DFT results

crystal & system & method & remark & E − E$_{V}$ of amorphous Si$_{3}$N$_{4}$ for the vertical -2 → -1 transition [eV] & relaxation energy after the vertical transition from charge -2 to -1 [eV] & mass-weighted displacement ΔQ between charge states -1 and -2 [amu^½ Å] \\
\hline
regular Si atom (as a self-trapping site) near the interface of SiO2 on Si3N4 & at a depth of 2.4 Å in amorphous Si$_{3}$N$_{4}$ from interface 1, 4-fold coordinated by N & HSE & one site in one model; the glass itself may hold the carrier; this method missed its lab check; includes rebonding & 2.77 & 1.42 & 3.5 \\